First-principles data

| Compound | Space group | Case | Theory | Remark | Result |
|---|---|---|---|---|---|
| Ni4 Pt7 | #2 | +2% biaxial strain parallel to (010) | DFT (PBEsol) | - | lattice constant a 4.694 Å; lattice constant b 4.584 Å; lattice constant c 7.211 Å; density 17.50 g/cm³; mean distance to the nearest neighbour 2.644 Å; shortest distance from Pt to its first shell of neighbours 2.630 Å |
| Hg1 Pt2 Sn4 | #166 | - | DFT (PBEsol) | - | volume 23 Å³/atom |
| NaLiSn4Cl10 | I422 | at 6 GPa | PET-MAD-S 1.6 (machine-learned potential) | - | volume 22 Å³/atom |
| Pt5 Sb1 Sc1 | #123 | uniaxial strain ∥ [100]: +3.6% | DFT (PBEsol) | - | computed band gap 0.0 eV |
| F6 Mg1 Mn1 | #149 | - | DFT (PBEsol) | - | volume 11 Å³/atom |
| C5H13Cl3N2Mg | #4 | - | rVV10 | - | energy of formation -0.5 eV/atom |
| ordered Cd0.5Hg0.25Zn0.25Te | #6 | - | DFT (r2SCAN) | - | lattice constant a 7.483 Å; lattice constant b 4.548 Å; lattice constant c 7.893 Å; density 6.189 g/cm³; mean distance to the nearest neighbour 2.749 Å; β of the conventional cell 90.03 ° |
| In1 La1 Se2 Te1 Zn1 | #6 | - | DD-r2SCANH | - | computed band gap 1.7 eV |
| Cd1 Cu2 S3 Se1 Si1 | #8 | - | DFT (r2SCAN) | - | computed smallest direct gap 1.250 eV |
| BaCu2S2 | I4/mmm | -0.75% uniaxial strain along [110] | DFT (PBEsol) | - | lowest optical phonon at the zone centre (negative if imaginary) 72.97 cm⁻¹ |
| Mg1 Pb2 S2 Se1 | #107 | - | vdW-DF3-opt2 | - | computed smallest direct gap 0.949 eV |
| Ba1 Cd3 Mg2 | #123 | - | PET-OMat-S (machine-learned potential) | without LO-TO splitting | top optical phonon 181 cm-1 |